Simulation summary

According to rev-vdW-DF2, the reaction Mo(OH)F4* → MoOF4* + H* on Mo(110) (remark: this method missed its lab check) has an E$_{a}$ from the adsorbed reactant of 0.92 eV.

According to RPBE//rev-vdW-DF2, the elementary step CH$_{3}$CC* → CH$_{2}$CC* + H* on the Ni-terminated (100) surface of δ-Ni$_{2}$Si (axes b < a < c) has an E$_{a}$ from the adsorbed reactant of 1.25 eV.

According to r2SCAN+rVV10//rev-vdW-DF2, the surface reaction Mo(NH$_{3}$)Cl$_{3}$(ads) → Mo(NH$_{3}$)Cl$_{2}$(ads) + Cl(ads) on the Mo/N-terminated (001) plane of β-Mo$_{2}$N (remark: the same calculation in rev-vdW-DF2 missed its lab check) has an E$_{a}$ from the adsorbed reactant of 0.02 eV.

At the rev-vdW-DF2 level, the Ti(HI)(NH)I$_{3}$* fragmentation step giving Ti(NH)I$_{3}$* + HI* on a TiN(100) slab with an N/Ti mixed termination (remark: this method missed its lab check; the barrier may be far too high, as the path may not begin at the reactant's lowest pose; only an estimate, as no saddle converged) shows an E$_{a}$ from the adsorbed reactant of 0.84 eV.